First-principles data

a free-standing (110) film of 8 cation layers cut from polar orthorhombic (Pca21) HfO2, polar axis c, with 1 NH3 taken up on each face per 36 Å² cell by r²SCAN+rVV10 (remark: not checked against measurements; sensitive to the arrangement of H; the k-mesh can miss a band edge) → ionisation potential averaged over the two faces 5.75 eV, electron affinity χ (two-surface average) 1.48 eV, computed VBM–CBM gap (counting any surface states) 4.3 eV
dissociation step *RuO(OH) → *RuO + *OH on the (10-15) facet of Ru by rev-vdW-DF2 (remark: this method puts whole depositions too far uphill) → ΔE_rxn (species adsorbed separately) -0.46 eV
In-Ga-Zn oxide (amorphous, 3:1:1 metal atomic ratio), O atom (bonded to 3 In and 1 Ga at 1.99 to 2.24 Å), defect-free, melt-quenched sample 4 by r2SCAN (remark: such values missed their lab check; a learned potential made the glass) → ¹⁷O quadrupole coupling constant (C_Q) -1.35 MHz, quadrupole asymmetry parameter η 0.67
V_O + 1H defect complex in a-InGaZnO4 (3 K/ps quench) by HISS (remark: a learned potential made the glass; not checked against measurements; in r2SCAN it would probably ionise first at some sites) → standard deviation of the easiest single hop's barrier height over sites, for H hopping from metal to metal in charge state +1 0.74 eV, σ_sites of the minimum single-hop barrier for H moving from a metal to a hydroxyl, q = +1 0.30 eV
aqueous cleavage of the Si-Si bond of Si(OSiH3)(SiH3)2-SiH3 (a cluster model of silicon under its native oxide) by water, associative pathway in pure water, 3 extra explicit H2O by r²SCAN-D4/SMD//B3LYP-D4 (remark: this method missed its lab check; the change with temperature is unreliable; a lower path may exist) → log10 of the Eyring rate constant per bond (s⁻¹) in pure water at 80 °C -4.3, log10 of the Eyring rate constant per bond (s⁻¹) in pure water at 160 °C -2.7
Si (silicon) (space group Fd-3m, no. 227), F_i at the 90° Shockley partial, Burgers vector 1/6⟨112⟩, line along ⟨110⟩, glide plane (111), core structure: glide set, with the double-period reconstruction, one defect per 15.4 Å of line by HSE06 on r²SCAN geometries (remark: the same calculation in r2SCAN missed its lab check) → defect–dislocation binding energy at EF = EV + 0.09 eV, positive for attraction 0.85 eV, defect–dislocation binding energy at EF = EV + 0.97 eV, positive for attraction 1.06 eV
Si2N2O (space group Cmc21), vacancy of O, net spin 1 μB at charge +1 and 0 μB at charge 0 by DD-r²SCAN (remark: one charge is never the lowest (negative U); such barriers missed their lab check, and real ones can be far lower) → Marcus activation energy for hole capture by the defect in charge state 0 0.01 eV
gas-phase reaction WOF4 + NH3 → WOF3(NH2) + HF by CCSD(T)//PBE0-D3(BJ) (remark: not checked against measurements; the barrier from the reactants' complex may be much higher) → enthalpy of activation at 298 K (one step, relative to separated reactants) 71.1 kJ mol⁻¹
a-SiO2 functionalized with OH at 4.1 groups/nm², N atom (in C6H14NSi; bonded to 2 C and Si; accepting an H bond from O) of the adsorbed product of the step O-H* + SiMe3(NC4H8) → O-SiMe2(NC4H8)* + CH4, coverage = 0.69/nm2 by HSE06 ΔSCF on r²SCAN+rVV10 geometries (remark: its lab check passed, but had no case like this; one small patch, and a learned potential made the glass; the surface is metastable, as it has a lower form; the product may have lower forms) → N 1s XPS peak position on a binding-energy scale zeroed at the adsorbate-free surface's vacuum level and calibrated with one measured line 404.26 eV
an adlayer of atomic H on Al-terminated RuAl(100), 1.07 nm² cell by rev-vdW-DF2 → electron work function at a surface coverage of 0.9 nm⁻² 3.79 eV, average Bader charge per adsorbate at a coverage of 0.9 nm⁻² -0.77 e, electron work function at a surface coverage of 13.0 nm⁻² 5.17 eV, average Bader charge per adsorbate at a coverage of 13.0 nm⁻² -0.55 e, electron work function at a surface coverage of 16.7 nm⁻² 5.74 eV, average Bader charge per adsorbate at a coverage of 16.7 nm⁻² -0.54 e
amorphous In-Zn mixed oxide with a molar In-to-Zn ratio of 1:5, metal with a share of the trapped electrons at an O vacancy holding one H (charge -1; with two electrons trapped on metals) by HSE06 ΔSCF on r²SCAN geometries (remark: not checked against measurements; a learned potential made the glass; most sites may ionize in a larger cell; most sites are probably less stable than at charge +1) → intersite spread in the chemical shift of the Zn 2p photoelectron binding energy (1σ, restricted to the 6 sites where that atom is Zn) 0.39 eV
Mo (molybdenum) (space group Im-3m, no. 229), substitutional Ar on the Mo site at the 1/2⟨111⟩ edge dislocation, b = 1/2⟨111⟩, ξ ∥ ⟨112⟩, (110) glide plane, defect repeated periodically every 7.7 Å along the line by PBEsol (remark: the same calculation in r2SCAN missed its lab check in other metals) → Eb to the dislocation, positive if attractive 2.01 eV
dissociative (e,2e) ionization of gas-phase TaF5(PH3) to PH3⁺ and neutral TaF5 by r²SCAN-D4//ωB97X-D3(BJ) (remark: not checked against measurements) → thermochemical threshold at 0 K 10.23 eV
In-Ga-Zn oxide (amorphous, 2:1:2 metal atomic ratio), O atom (bonded to 2 In and 2 Zn; 2.97 Å from the defect) at an O vacancy (charge 0; the missing O was bonded to 1 In, 1 Ga and 1 Zn; nearest metals Ga at 1.5 Å, Zn at 1.6 Å, In at 2.2 Å, Zn at 3.3 Å and Zn at 3.4 Å) by r2SCAN (remark: such values missed their lab check; a learned potential made the glass) → ¹⁷O quadrupole coupling constant (C_Q) 2.93 MHz, quadrupole asymmetry parameter η 0.84
surface reaction CHCHCHCHCHC_ads → CHCHCCHCHC_ads + H_ads on single-crystal Ni(111) by rev-vdW-DF2 → C-H separation at the saddle point for the dissociating bond 1.60 angstrom, absolute value of the transition-state imaginary frequency, frozen slab 898 cm^-1, Q_ads^TS (Bader, net) -1.08 e, zero-point energy contribution to the forward activation barrier -0.18 eV
transition state of the gas-phase oxidative addition MoCp(CO)(NO) + HCl → MoHCpCl(CO)(NO), along the singlet reaction coordinate by ωB97X-D3(BJ) → imaginary-mode wavenumber (magnitude) 483 cm^-1, Hirshfeld partial charge summed over the first reactant's atoms -0.15 e
wurtzite Al0.67Sc0.33N doped with Si (12.5% of cation sites), charge-compensated by cation vacancies (4.17% of cation sites), zero external stress, random alloy modelled by one Al24Sc16Si6N48 SQS by r2SCAN → ε⊥^S (static, E ⊥ c) 9.87, clamped static relative permittivity along the c axis 12.81
La-doped, O-deficient anatase TiO2 (4 La_Ti + 2 V_O in 8 f.u.), lowest-energy configuration found, relaxed to zero stress, space group P21/c by r²SCAN+rVV10 (remark: not checked against measurements; the anatase cell is probably only metastable; the anatase cell is partly reconstructed) → mean bond distance around Ti 1.817 angstrom, effective coordination number of Ti 4, mean bond distance around La 2.419 angstrom, effective coordination number of La 6
Co(CH3CH(CH3)NCHCNCH(CH3)CH3) adsorbed on Co/Si-terminated CoSi(100) precovered with 12.8 Si per nm², 1.56 nm² cell by rev-vdW-DF2 → shortest adsorbate-to-substrate Co–Si bond distance 2.22 angstrom, shortest bond from adsorbate Co to surface Co 2.70 angstrom, shortest adsorbate-to-substrate N–Si bond distance 1.83 angstrom, max. C-C bond length (adsorbate) 1.53 angstrom, largest C-N bond length inside the adsorbate 1.49 angstrom, Co–C bond length in the adsorbate 1.89 angstrom
pristine Cu(111), reaction [C6H8]H* + RuO4 → [C6H8]ORuO2(OH)* at a full inhibitor layer of 1-hexyne (bound by BuCCH → C6H9* + ½ H2; 6.1 per nm²), supercell area of 1.48 nm² by rev-vdW-DF2//r²SCAN+rVV10 (remark: not checked against measurements; an unconfirmed saddle) → ΔETS (vs. separated reactants) 0.35 eV
4H-silicon carbide, C vacancy paired with Si-site As, at the h site of Si and the k site of C, spin moment 0 μB in charge state +3 and 1 μB in charge state +2 by DD-r²SCAN (remark: the pair isn't bound at some charges; such values missed their lab check) → structural relaxation energy of the q = +3 state from the atomic positions of the q = +2 state 0.53 eV, Huang–Rhys factor in charge state +3, starting from the geometry of charge state +2 14, 1D effective phonon energy ħΩ, charge +3, +3/+2 CCD 33 meV, structural relaxation energy of the q = +2 state from the atomic positions of the q = +3 state 0.53 eV, Huang–Rhys factor in charge state +2, starting from the geometry of charge state +3 14, 1D effective phonon energy ħΩ, charge +2, +3/+2 CCD 33 meV
RuSi (ruthenium monosilicide) (space group Pm-3m, no. 221), freestanding NW (wire axis ∥ [111], D = 0.56 nm), 10 atoms/cell, cell formula Ru5Si5 by PBEsol on rescaled r²SCAN geometries (remark: not checked against measurements) → energy ΔE above the bulk crystalline phase (T = 0 K) 1.456 eV atom⁻¹, (E − E_bulk)/A at 0 K (A the nominal surface area) 2.64 J/m^2
wurtzite ZnO (space group P63mc), Cr on Zn's site, charge +2, spin 1, about C3v symmetry, nucleus: Zn with 4 O at 1.93 to 2.13 Å, 3.27 Å from the atom with the most spin, mean of 3 alike by r²SCAN on HSE06 geometries → eQV_zz/h (⁶⁷Zn) 27.1 MHz, ∫(ρ↑ − ρ↓) dV over the atom's Voronoi cell 0.004 electrons
NbAs (niobium arsenide) (space group I41md, no. 109), substrate-free layer, 1.77 nm thick, parallel to the (001) plane, non-symmetric slab, 12 layers of atoms, niobium-terminated upper face decorated with ordered nitrogen adatoms (8.3 nm⁻²), at 300 K, current parallel to the less resistive <100> axis in the film plane by r2SCAN (remark: not checked against measurements) → ballistic conductance per unit width 6.94 G₀/nm, ballistic conductance normalised to cross-sectional area 0.304 ×10¹⁵ S/m², ballistic conductance per area normalized to the bulk value 6.03, bulk-normalized conductivity (CRTA, same τ as bulk) 4.91
added K atom in a-Ta4N5, starting positions at the largest voids, after relaxation, mean over sites by RPBE on r²SCAN geometries (remark: not checked against measurements; a learned potential made the glass) → insertion energy relative to bulk K 1.17 eV
gas-phase dissociative electron attachment e⁻ + Ni(EtCp)H → NiH⁻ + EtCp by PBE0-D3(BJ)//ωB97X-D3(BJ) (remark: not checked against measurements; a ground state's spin is unsure) → thermochemical threshold at 0 K 2.29 eV
AlMe2(OiPr) adsorbed on bare Co(0001), coverage 0.68 per nm², reacted: split into AlC4H10O (on Co) and CH3 (on Co), 1 Al-C bond opened by vdW-DF2 (remark: the same calculation in r2SCAN+rVV10 missed its lab check; counts from the monomer, though the vapour can be largely dimers; other products may be lower) → reactive adsorption energy E_ads vs. gas-phase adsorbate (more negative = stronger binding) -0.80 eV